Calculated properties

[GGA-PBE] WRuO4 (space group Cmmm), N substituting for O (next to 2 Ru and 1 W), under -2% of biaxial strain in the (010) plane ({110} on the underlying tetragonal axes), 25% N (remark: doubtful: the average over energy may be far from the value at the Fermi level itself, and can even change the other way): density of states within about 0.4 eV of the Fermi level = 0.462 states/eV per atom
[SevenNet-l3i5 (machine-learned potential)] trigonal ordered Cd₀.₅Hg₀.₅S (space group P3m1), (11-20) slab, 8.4 Å slab: surface energy = 0.21 J/m²
[GGA-PBE] tetragonal MoO₃ (molybdenum oxide) (space group P4/nmm): density = 4.053 g/cm³, mean distance to the nearest neighbour = 1.806 Å, lattice constant a = 5.286 Å, lattice constant c = 4.222 Å, mean distance from Mo to its 5 nearest neighbours = 1.865 Å [experiment: MoO3 (orthorhombic, Pnma): density 4.71 g/cm³]
[GGA-PBEsol] tetragonal BaIn₂SiGe (space group I4mm), (100) slab, 4.6 Å slab: surface energy = 0.57 J/m²
[GGA-PBE] AgCd (space group P-6m2), (11-20) surface, 9.0 Å film: work function = 4.04 eV
[MACE-MPA-0 (machine-learned potential)] triclinic Nb₂RuWO₈ (niobium ruthenium tungsten oxide) (space group P-1): volume = 11.0 Å³ per atom
[DFT-LDA] AlB5N6 (space group P31m) (remark: doubtful: it includes the strain energy of another functional's geometry): energy of mixing from AlN and BN in the P63mc structure = 132.4 meV/atom
[HSE06@PBE] 3C-SiC (space group F-43m), (110) surface, 20.0 Å film, hydrogen-capped: electron affinity = 3.21 eV
[GGA-PBE] full-Heusler Co₂FeSi, (110) slab, 6.0 Å slab: work function = 4.80 eV
[PW91] In3GaAl2N6 (space group P3m1), Si substituting for N (next to 3 Al and 1 In), 1 in 18: net spin moment of the cell = 1 μB, largest spin moment on one atom = 0.192 μB
[MEAM (force field)] tetragonal SiC₃ (space group P-4m2): volume = 7.0 Å³ per atom
[DFT-LDA] CaCo2P2 (space group I4/mmm), (100) surface, 7.6 Å film: density of states within about 0.2 eV of the Fermi level = 0.512 states/eV per atom, largest spin moment on one atom = 0.000 μB
[GGA-PBEsol] MnZn (space group Pm-3m), Ga substituting for Zn, 25% Ga: lattice constant a = 2.929 Å, mean distance from the doped site to its 8 nearest neighbours = 2.537 Å, change in volume per atom = -0.716 %
[TPSS] LiCl (space group Immm), neutral Li interstitial, under +1.6% of biaxial strain in the (110) plane, 32-atom cell, Cl-rich (remark: doubtful: it includes the strain energy of another functional's geometry): formation energy = 6.55 eV
[PET-OMat-S (machine-learned potential)] G-phase Ti₆Ni₁₆Ge₇: formation energy = -0.49 eV per atom
[r2SCAN meta-GGA] cubic Cs₂SiF₆ (space group Fm-3m), neutral Cu interstitial, 36-atom supercell: largest shift of a host atom = 0.009 Å